DFT results

Calculations on SiO2 in P41212 (α-cristobalite structure, in tension along [100], other stresses relaxed) with r2SCAN yield a separation of the silicon–oxygen neighbours most extended by the load at 7.5% applied tensile strain of 1.611 angstrom, a separation of the silicon–oxygen neighbours most extended by the load at 8.8% applied tensile strain of 1.615 angstrom, a separation of the silicon–oxygen neighbours most extended by the load at 9.1% applied tensile strain of 1.616 angstrom, a separation of the silicon–oxygen neighbours most extended by the load at 9.4% applied tensile strain of 1.617 angstrom, a separation of the silicon–oxygen neighbours most extended by the load at 10% applied tensile strain of 1.620 angstrom and a separation of the silicon–oxygen neighbours most extended by the load at 12.5% applied tensile strain of 1.630 angstrom.